Calculated properties

clean (110) surface of tungsten, reaction MoOCl4 → MoOCl3* + Cl* at a full inhibitor layer of trimethoxy(propyl)silane (bound by Si(nPr)(OMe)3 → SiC5H13O2* + CH2O* + ½ H2; 2.0 per nm²), cell footprint 1.48 nm², gas pressure set to 10 Pa by transition-state theory on optB88-vdW//r2SCAN+rVV10 (remark: not checked against measurements; a product has no bond to the surface, and might desorb; each molecule is taken to wait as the bound ion; the inhibitors move aside, over an unknown barrier; with estimated vibrations) -> log10 of the back-reaction rate constant in s⁻¹ at 400 °C 9.5
clean (111) surface of copper, reaction Hf(OiPr)4 → Hf(OiPr)3* + OiPr* (Hf(OiPr)4 = tetraisopropoxohafnium) at a full inhibitor layer of acetylacetone (enol) (bound by Hacac → C5H7O2* + ½ H2; 2.7 per nm²), less one molecule per cell,, cell footprint 1.48 nm², gas pressure set to 10 Pa by transition-state theory on optB88-vdW//r2SCAN+rVV10 (remark: not checked against measurements; a product has no bond to the surface, and might desorb; from a constrained structure, not a true saddle; the inhibitors move aside, over an unknown barrier; with estimated vibrations) -> log10 of the back-reaction rate constant in s⁻¹ at 250 °C -3.4